{"compound": "CoSn₆Sb", "space_group": "C2/m, monoclinic", "method": "r²SCAN", "N(EF) with SOC [per eV per atom]": 0.35}
{"compound": "Fe₄PdPt₁₅", "space_group": "P4/mmm, tetragonal", "method": "r²SCAN", "N(EF) with SOC [per eV per atom]": 0.81}
{"compound": "Ti₃RuIr₂", "space_group": "P4/mmm, tetragonal", "method": "r²SCAN", "N(EF) with SOC [per eV per atom]": 0.66, "SOC-corrected cohesive energy [eV/atom]": 6.34}
{"compound": "Hf2Ni3As3", "space_group": "Pnma", "method": "r²SCAN", "N(EF) with SOC [per eV per atom]": 0.47}